According to scalar-relativistic MP2, an isolated system of one neutral manganese atom and one neutral tantalum atom (lowest-energy state found, with respect to the isolated atoms) (remark: not checked against measurements; lacks spin-orbit coupling, which matters here; less sure, as one determinant describes the pair poorly; far from CCSD(T), as second order isn't enough) has an interatomic potential at 1.2 Å of 31.26 eV, an interatomic potential at 1.3 Å of 12.17 eV and an interatomic potential at 1.4 Å of 0.165 eV.

According to TASK, oxygen vacancy with incorporated nitrogen near the interface between amorphous Al2O3 and the amorphous InGa3Zn2O8 beneath it (0.3 angstroms inside the InGa3Zn2O8 (amorphous) from interface 1) (remark: one site in one model; shallow levels aren't counted; a nearby site is lower; a lower state of another sort isn't counted; includes a wider rearrangement of the stack) has a thermodynamically stable charge state with E_F at the valence band maximum of amorphous InGa3Zn2O8 of 4 e and a q(E_F = E_CBM), a-InGa3Zn2O8 of -1 e.

At the r2SCAN + T-matrix and Boltzmann transport level, substitutional sulfur in c-silicon (q = +1, 1 unpaired spin, without phonon-carrier scattering) (remark: this method missed its lab check on dopants that give free carriers; leaves out scattering by the defect's spin or reorientation; rough, as it's largely extrapolated to long waves) shows a lattice thermal conductivity κ_L (300 K, 1e21 defects/cm³) of 20.2 W/(m K).

According to r2SCAN+rVV10, Zr(NEtMe)4 adsorbed on bare monoclinic ZrO2(-111) (non-dissociative adsorption, θ = 0.75 nm⁻²) has a maximum change in C–H bond length upon adsorption of 0.014 Å.

According to rev-vdW-DF2, BH2/Ru(0001) with 2.5 acac nm⁻² preadsorbed (1.59 nm² cell, acac: acetylacetonate) (remark: this method missed its lab check on clean surfaces; the clean surface's cell may differ in width) has a change in adsorbate binding energy from the clean surface (positive = weakened, negative = strengthened) of 0.35 eV.

At the dielectric-dependent range-separated hybrid r2SCAN level, S-substitutional Pb in freestanding ML 2H-WS2 (remark: such values missed their lab check) shows an ε(0/−) − E_v of 2.03 eV, an E_c − ε(0/−) of 0.90 eV, a (0/-1) charge transition level relative to the vacuum level of -4.40 eV, an ε(−/2−) − E_v of 3.07 eV, an E_c − ε(−/2−) of -0.14 eV and a (-1/-2) charge transition level relative to the vacuum level of -3.36 eV.

According to r2SCAN+rVV10//rev-vdW-DF2, the elementary step CHCO* + * → CHC* + O* on Rh(211) (remark: not checked against measurements; the slab's lower magnetic state isn't used) has a reaction energy with each species adsorbed separately of -0.32 eV.

According to HSE06 on r2SCAN geometries, tetragonal SnO2 (P42/mnm) with 4.17% of the Sn atoms replaced by Nb (1.1×10²¹ cm⁻³) (periodic dopants in the neutral charge state, lattice vectors of the r2SCAN-relaxed undoped host, spin-orbit effects omitted) (remark: not checked against measurements) has a magnetic moment per dopant atom of 1 μ_B, a Nb magnetic moment of 0.76 μ_B and a magnetic moment on the ligands of Nb of -0.06 μ_B.

At the scalar-relativistic Hartree-Fock level, an isolated system of one neutral argon atom and one neutral tantalum atom (lowest-lying state found, central collision (b = 0), energy in the centre-of-mass frame) (remark: not checked against measurements) shows a r_min at 300 eV of 0.838 Å, a r_min at 1000 eV of 0.595 Å and a r_min at 3000 eV of 0.4223 Å.

According to PBEsol ΔSCF on r2SCAN geometries, a pair made of the hydrogen interstitial and a silicon monovacancy in β-silicon nitride (charge -3, atom: Si with 4 N at 1.62 to 1.79 Å, 2.9 Å from the defect) (remark: such values missed their lab check; the frozen core may make Si's shifts 10 to 20% too large) has a ΔBE(Si 2p) vs. defect-free bulk of -2.28 eV.

According to DD-RSH-CAM, boron substituting for scandium in cubic scandium oxide (Ia-3) (Wyckoff 24d, CN = 6 (O), d_avg = 2.12 Å) has a lowest stable net charge of -2 e.

According to LAK + Landauer transport, Al substituting for Si at the (112)[1-10] symmetric tilt grain boundary in C11b MoSi2 (4.89 solute atoms per nm²) (remark: the same calculation in r2SCAN missed its lab check on pure metals' clean boundaries; may not be converged; sensitive to the cell, as the crystal has few channels) has an excess specific resistance relative to the clean boundary of 39.3 fΩ m², an areal resistance of 55.6 fΩ m², an electron reflection coefficient R (mean) of 86.6 % and a specific Landauer conductance (per unit area) of 0.01557 ×10¹⁵ S/m².

According to ωB97M-V//ωB97X-D3(BJ), gaseous MnH(CO) (name: carbonylhydridomanganese) has a cation relaxation energy (E_relaxed − E_neutral geometry) of -0.61 eV.

According to DFT-r2SCAN, an O atom (bonded to 2 Ga and 1 Zn; 3.63 Å from the defect) at an O vacancy holding one H (charge +1; as H on metal; the missing O was bonded to 1 In and 2 Zn; nearest metals Zn at 2.0 Å, In at 2.1 Å, Zn at 2.3 Å, Ga at 2.8 Å and Ga at 3.0 Å) in amorphous InGaZnO4 (remark: not checked against measurements; a learned potential made the glass; without the cell's charged background, about 0.2 eV higher per unit of positive charge; with the core hole its sign may differ) has an O 1s binding energy shift in the initial-state approximation, relative to the O mean in the pristine film of 0.22 eV and an O 1s binding energy shift in the initial-state approximation, relative to the same atom without the defect of 0.10 eV.

According to DFT-PBEsol, the interface between fcc Cu(111) and B20-type PdAl(001) (bottom layer named first, 17:4 surface-cell coincidence, residual strain ≤ 1.7%, close-packed rows at 5° to those of the preceding crystal) (remark: the same calculation in r2SCAN missed its lab check; an idealized interface) has a work of adhesion between bottom Cu and top PdAl of 2.47 J m-2.

According to DFT-r2SCAN, an O atom (neighbours Ga at 1.85 Å (which has 4 O), Ga at 1.95 Å (5 O), In at 2.11 Å (5 O); 2.94 Å from the defect) at an O vacancy (charge +1; the missing O was bonded to 1 In and 2 Ga; nearest metals Ga at 1.8 Å, Ga at 2.0 Å, In at 2.1 Å, Ga at 3.6 Å and Ga at 3.6 Å) in amorphous In-Ga oxide (In:Ga = 1:5) (remark: a learned potential made the glass; this form is never the stable one in HSE06) has an integrated s spin density within the atom's PAW sphere of 0.007 electrons and a l = 1 projected spin population in the atom's PAW augmentation sphere of 0.042 electrons.

According to ωB97X-D3(BJ), gaseous SiMeI2⁻ (singlet, anion of: diiodo(methyl)silicon) has a Hirshfeld charge on Si of -0.08 e, a methyl ligand Hirshfeld charge q(Me) of -0.23 e and a q_Hirshfeld per I atom of -0.34 e.

At the ωB97M-V/SMD//B3LYP-D4 level, the second intermediate in the aqueous cleavage of the Si-O bond of Si(OH)2F-OH by HF (3 further explicit waters, etchant at 1 mol/L, associative path; at this point: adduct) shows a Wiberg bond order between the central Si and the leaving O of 0.43, a net atomic charge of the silicon centre from intrinsic atomic orbitals of 1.98 e and an intrinsic atomic orbital (IAO) charge of the departing oxygen of -0.73 e.

At the RPBE//rev-vdW-DF2 level, the reaction CoCp2(g) + AlI3(g) + 5 H2(g) → CoAl(s) + 2 CH3CHCH2(g) + 2 C2H4(g) + 3/2 I2(g) (remark: this method missed its lab check, putting depositions too far uphill) shows a ZPE-uncorrected reaction energy (electronic energies only) of -0.98 eV, a Δ_rG at 200 °C, p_i = 1 bar for every gas of 0.21 eV, a Δ_rG at 300 °C, p_i = 1 bar for every gas of 0.28 eV and a Δ_rG at 400 °C, p_i = 1 bar for every gas of 0.38 eV.

At the ωB97M-V//r2SCAN+rVV10 level, the reaction Si(nPr)Cl3 → Si(nPr)Cl2* + Cl* (Si(nPr)Cl3 = trichloro(propyl)silane) on amorphous Al2O3 with 7.2 OH/nm² (simulation cell cross-section 1.11 nm²) (remark: r2SCAN+rVV10 missed its lab check on barriers; includes a surface proton's move; one patch of a glass that a learned potential made; the slab has a lower form) shows an activation barrier from the adsorbed state of 1.03 eV.

At the harmonic transition-state theory on optB88-vdW//rev-vdW-DF2 level, the surface reaction Ir(acac)2(ads) + H(ads) → Ir(acac)(ads) + Hacac(ads) on Ir(211) (Hacac: acetylacetone (enol), acac: acetylacetonate) (remark: the same calculation in rev-vdW-DF2 missed its lab check on barriers; the path may rise further; a lower path, on which other bonds change too, may exist; the barrier may be far too high, as the path may not begin at the reactant's lowest pose; only an estimate, as no saddle converged) shows a log10 of the forward reaction rate per site in s⁻¹ at unit coverages and 200 °C of -9.0, a log10 of the forward reaction rate per site in s⁻¹ at unit coverages and 300 °C of -5.3, a log10 of the forward reaction rate per site in s⁻¹ at unit coverages and 400 °C of -2.7 and a log10 k_b (s⁻¹ per site, unit coverages) at 300 °C of -2.5.

At the DFT-r2SCAN level, polar orthorhombic (Pca21) HfO2 with Gd on 6.25% of the cation sites, Ce on 3.12% of the cation sites and compensating vacancies on 1.56% of the O sites (stress-free, one quasi-random Hf29Gd2CeO63 cell) (remark: not checked against measurements; 4f levels left out) shows a computed bandgap (counting any defect levels) of 2.0 eV.

According to DFT-PBEsol, randomly placed Al atoms on Ir sites in IrAl (Pm-3m) (11.8 per 100 lattice sites, or 24% of the Ir sites) (remark: a cell changed shape, which a film might not allow) has a N(E_F) of 0.29 states/(eV atom).

At the r2SCAN ΔSCF on r2SCAN+rVV10 geometries level, an O atom (in C4H11HfO3; bonded to C and Hf; one of 2 alike) of the adsorbed product of the step O-Hf(OEt)3* + H2O → O-Hf(OH)(OEt)2* + EtOH (earlier: Hf(OEt)4 monomer binds at O-H and loses OEt as EtOH) on α-cristobalite SiO2(101) surface with 4.9 single silanol groups per nm² (θ = 0.61 nm⁻²) (remark: not checked against measurements; the product may have lower forms) shows a core-level O 1s binding-energy shift (relative to O bonded to C and Hf in gaseous Hf(OEt)4) of 0.45 eV, an initial-state part of the O 1s shift (relative to O bonded to C and Hf in gaseous Hf(OEt)4) of 0.99 eV and a final-state (screening) part of the O 1s shift (relative to O bonded to C and Hf in gaseous Hf(OEt)4) of -0.54 eV.

At the LAK ΔSCF on r2SCAN geometries level, an O atom (neighbours Zn at 1.96 Å (which has 4 O), In at 2.10 Å (6 O), In at 2.12 Å (5 O), In at 2.30 Å (6 O)) in amorphous In-Ga-Zn oxide (In:Ga:Zn = 2:1:1) (defect-free, quenched sample 4) (remark: not checked against measurements; a learned potential made the glass) shows a ΔBE(O 1s) relative to the O mean in the defect-free film of -0.29 eV.

At the DFT-PBEsol level, wz-ZnO with a cation-site Mg concentration of 33.3% ((0001) film, ε_xx = ε_yy = 0%, single SQS cell (Zn32Mg16O48)) (remark: not checked against measurements) shows a static dielectric constant perpendicular to c at fixed strain of 7.99 and a c-axis static dielectric constant, strain-clamped of 9.02.

According to collision-limit rate theory on r2SCAN-D4//ωB97X-D3(BJ), the bimolecular gas-phase exchange Al(CH3)2Cl + Zn(C2H5)2 → Al(C2H5)(CH3)2 + Zn(C2H5)Cl (remark: not checked against measurements; no saddle was found, and the real rate may be far lower) has an upper bound on log10 k_HPL at 100 °C (k in cm³/molecule/s) of -11.4, an upper bound on log10 k_HPL at 200 °C (k in cm³/molecule/s) of -11.0, an upper bound on log10 k_HPL at 300 °C (k in cm³/molecule/s) of -10.7 and an upper bound on log10 k_HPL at 400 °C (k in cm³/molecule/s) of -10.5.

According to r2SCAN+rVV10, layered hexagonal (held flat) GaN with Zn on 6.25% of the cation sites and compensating vacancies on 2.08% of the N sites (stress-free, one quasi-random Ga45Zn3N47 cell) has a unit-cell volume per cation site of 22.28 Å³ and a c/a ratio of 1.404.

According to RPBE//r2SCAN+rVV10, the reaction benzotriazole → C6H4N3* + H* (by C-H scission) on clean Cu(111) (simulation cell cross-section 0.88 nm²) (remark: not checked against measurements) has a reaction energy from the separated reactants to the adsorbed products of 1.04 eV.

According to DFT-r2SCAN, wz-GaN with a cation-site La concentration of 33.3% ((0001) film, ε_xx = ε_yy = +2%, single SQS cell (Ga32La16N48)) (remark: not checked against measurements) has an a-axis lattice parameter of 3.514 Å and a lattice constant c of 5.431 Å.

According to scalar-relativistic MP2, an isolated system of one neutral boron atom and one neutral silver atom (lowest-lying state found, central collision (b = 0), energy in the centre-of-mass frame) (remark: not checked against measurements) has a r_min at 1000 eV of 0.3879 Å and a r_min at 3000 eV of 0.2471 Å.

At the one-shot HSE06 on r2SCAN+rVV10 orbitals and geometries level, free-standing SnO2 in the rutile structure (P42/mnm, (101) slab, thickness = 6 cation layers) (peroxide-type oxygen adsorption on both sides, 1 O per side per 27 Å² cell) (remark: not checked against measurements; the k-mesh can miss a band edge) shows an ionisation energy I (mean of top and bottom faces) of 8.56 eV.